Simulation summary

DFT (r2SCAN) run on Fe₂CaSr₄O₆S₂ in No. 115 finished: m* of holes parallel to the (001) plane = 1.2 m₀
DFT (r2SCAN) run on Ti4V2Al3C3 in C2/c finished: CIE 1976 lightness = 74, a* (CIELAB colour) = 0.00, CIE 1976 b* coordinate = 0.00, C* value in CIELAB color space = 0.00
r²SCAN+rVV10 run on ScBaSe₃ in No. 12 finished: atomic volume = 29.1 Å3/atom
DFT (r2SCAN) run on Na2HfSnS4 in P2/m finished: Hf-site Vzz = -18.7 ×10²¹ V/m², EFG asymmetry parameter η at the Hf site = 0.30, abs(CQ) for Hf = 1523 MHz, position of the highest-frequency peak in the hafnium NQR spectrum = 323 MHz, Sn-site Vzz = 3.03 ×10²¹ V/m², EFG asymmetry parameter η at the Sn site = 0.18
DFT (r2SCAN) run on Ga6Cr4Se15 in Cm finished: heat of formation = -0.71 eV atom⁻¹
DFT (r2SCAN) run on PdBaSi in No. 198 finished: occupation n_5p per Ba atom = 6.0, EF-referenced center of mass of the occupied Ba 5p partial DOS = -13.62 eV, occupation n_4d per Pd atom = 9.4, EF-referenced center of mass of the occupied Pd 4d partial DOS = -3.50 eV, occupation n_3p per Si atom = 3.3, EF-referenced center of mass of the occupied Si 3p partial DOS = -2.24 eV
DFT (r2SCAN) run on Al₃PtBa in No. 107 finished: imaginary dielectric function ε2 (interband only) at 3 eV = 9.2, imaginary dielectric function ε2 (interband only) at 5 eV = 6.3
DFT (r2SCAN) run on SnY₄N₃ in No. 194 finished: elastic modulus c11 = 244 GPa, elastic modulus c12 = 68.6 GPa, elastic modulus c13 = 66.6 GPa, elastic modulus c33 = 243 GPa, elastic modulus c44 = 82.5 GPa
r²SCAN+rVV10 run on ordered K₀.₅Na₀.₅BiCl₄ in No. 10 finished: energy separation ΔE to the next valence band = 0.05 eV
DFT (r2SCAN) run on In₆YSr in No. 123 finished: density of electronic states at εF = 0.50 per eV per atom
DFT (r2SCAN) run on Ga₃FeHf₄ in No. 25 finished: Hf 5d contribution to N(EF) in states per eV per Hf atom = 0.76, Fe 3d contribution to N(EF) in states per eV per Fe atom = 0.89, Ga 4s contribution to N(EF) in states per eV per Ga atom = 0.008, Ga 4p contribution to N(EF) in states per eV per Ga atom = 0.22
DFT (r2SCAN) run on V₃Sc₂Si₄ in No. 14 finished: occupation n_3d per Sc atom = 2.1, EF-referenced center of mass of the occupied Sc 3d partial DOS = -2.10 eV, occupation n_3d per V atom = 4.1, EF-referenced center of mass of the occupied V 3d partial DOS = -1.71 eV, occupation n_3p per Si atom = 3.1, EF-referenced center of mass of the occupied Si 3p partial DOS = -3.27 eV
DFT (r2SCAN) run on MnThPN in No. 129 finished: magnitude of the Mn spin magnetic moment with spin-orbit coupling = 3.70 μ_B
DFT (r2SCAN) run on Pt₂MgLa₂ in No. 127 finished: optical absorption per unit volume of a small spherical particle in water between 400 and 700 nm = 19 μm²/μm³, optical absorption per unit volume of a small spherical particle in water between 700 and 1350 nm = 6.3 μm²/μm³
r²SCAN+U shifted to the HSE06 gap run on VSnO₄ in No. 109 finished: refractive index extrapolated to infinite wavelength = 2.26, ε∞ = 5.11, real part of the complex refractive index at 589 nm = 2.37, long-wavelength birefringence = 0.063, refractive-index anisotropy at 589 nm = 0.059, Abbe number = 14
DFT (r2SCAN) run on V₅Ge in No. 65 finished: minimum V–V interatomic distance = 2.53 Å, shortest V–Ge bond length = 2.60 Å